When monoclinic Y5Ga2 (space group C2/c) is calculated with r2SCAN meta-GGA, the principal EFG component V_zz at the Ga site is 4.20 ×10²¹ V/m², the Ga quadrupolar asymmetry parameter η_Q is 0.88, the unsigned quadrupole coupling constant (QCC) of Ga is 17.4 MHz and the Ga NQR frequency ν_NQR (highest line) is 9.73 MHz.
We ran r²SCAN+rVV10 on La2YZrAs4 (space group P2/m) and found that its average volume per atom is 25.4 Å³ per atom.
When hexagonal SrTl2 (space group P63/mmc) is calculated with r2SCAN meta-GGA, the unscreened Drude plasma energy is 2.64 eV, the minimum Drude plasma frequency over polarization directions is 2.48 eV, the energy of the lowest plasmon mode is 9.82 eV, the Q_LSP (−ε′/ε″) at 633 nm is 0.31, the solar absorptance α_s (opaque) is 38 % and the visible transmittance T_vis at a film thickness of 10 nm is 18 %.
We ran r2SCAN meta-GGA on rhombohedral Na4RuH6 (space group R-3c) and found that its electron density-of-states effective mass is 1.4 m0, its N_C (300 K) is 4.1e+19 cm⁻³, its energy distance from the lowest conduction band to the next is 0.00 eV, its hole effective mass m_h* is 14 m0, its effective hole mass for density of states calculations is 27 m0 and its hole effective density of states (Nv) at room temperature is 3.5e+21 cm⁻³.
When orthorhombic Sc3SnN (space group Cmmm) is calculated with r2SCAN meta-GGA, the D(E_F) is 0.48 per eV per atom.
We ran r2SCAN meta-GGA on hexagonal YZnIn (space group P63mc) and found that its D(E_F) is 0.14 per eV per atom.
We ran r²SCAN+rVV10 on monoclinic Ba2In3Bi2 (space group C2/m) and found that its centroid of the occupied Bi 6s PDOS (E_F = 0) is -10.92 eV, its number of electrons in occupied 6p states per Bi atom is 3.8 and its centroid of the occupied Bi 6p PDOS (E_F = 0) is -2.32 eV.
When orthorhombic CuTe2 (space group Pnnm) is calculated with r²SCAN+rVV10, the principal EFG component V_zz at the Cu site is -0.89 ×10²¹ V/m², the Cu quadrupolar asymmetry parameter η_Q is 0.27, the unsigned quadrupole coupling constant (QCC) of Cu is 4.74 MHz, the Cu NQR frequency ν_NQR (highest line) is 2.40 MHz, the principal EFG component V_zz at the Te site is 45.5 ×10²¹ V/m² and the Te quadrupolar asymmetry parameter η_Q is 0.25.